First-principles data

- O-doped (10-13)[1-210] symmetric tilt GB in hcp Ru, on a Ru site at a distance of 2.0 Å from the grain boundary plane, 1 solute atom per 0.67 nm² of boundary: r²SCAN (remark: this method missed its lab check) E_seg relative to an interstitial site in bulk Ru (negative if bound) -0.42 eV
- C at the Ru/TiN coincidence phase boundary, (0001) plane of Ru against the N-terminated (111) plane of TiN, interfacial solute density of one atom per 1.01 nm², 16:13 surface cells in coincidence at 13.9°, TiN side strained by 0.3% and 0.3%: RPBE (remark: not checked against measurements; an idealized interface, with no sites tried inside the TiN) ΔE_seg for the lowest-energy segregation site, bulk Ru interstitial reference (negative = attractive) -0.28 eV